crystal & case & functional & shortest Co-C distance to the leaving ligand in the reactant [Å] & longest Co-C distance to the leaving ligand in the reactant [Å] & total Wiberg-Mayer bond order to the leaving ligand & Bader charge on the leaving ligand in the reactant [e] & electronic dissociation energy to unrelaxed fragments [kJ/mol] \\
\hline
gas-phase reaction Co(MeCp)(chd) → Co(MeCp) + chd & chd: 1,3-cyclohexadiene & PBE0-D3(BJ) & 1.953 & 2.001 & 1.80 & -0.35 & 432 \\